Calculated properties

Formula, Symmetry, System, Method, Remark, Result
YSc2N3, P-3m1, -, PBE, doubtful, isotropic shear modulus μ (Hill approximation) 137.1 GPa; E_VRH 328.7 GPa; elastic stiffness c11 364.0 GPa; elastic stiffness c12 93.19 GPa; elastic stiffness c13 84.41 GPa; elastic stiffness c33 382.6 GPa
Co2Ag, "I4/mmm, tetragonal", -3.6% biaxial strain in the (001) plane, MACE-MPA-0 (machine-learned potential), -, V/N 13.2 Å³/atom
ScNbO4, "P-4m2, tetragonal", -, MS2, doubtful: it includes the strain energy of another functional's geometry, E_form -3.05 eV per atom
Hf2S3Se, "P3m1, trigonal", -, HSE06, -, calculated VBM–CBM gap 1.20 eV